With rev-vdW-DF2, we obtain for the band of the bend of GeH bonded to three Si (2 modes per cell) at the reacting site after the step Cl* + H* → HCl(g) (with one atom from each of two neighbouring top atoms that aren't dimerised (SiH-Cl and GeH-H); each site atom also has an outer H) on otherwise H-terminated Si(001)-2×1 (2.4 nm² cell) (remark: not checked against measurements; the product may have lower forms) an infrared intensity (per cell, field normal to the surface) of 0.4 km/mol.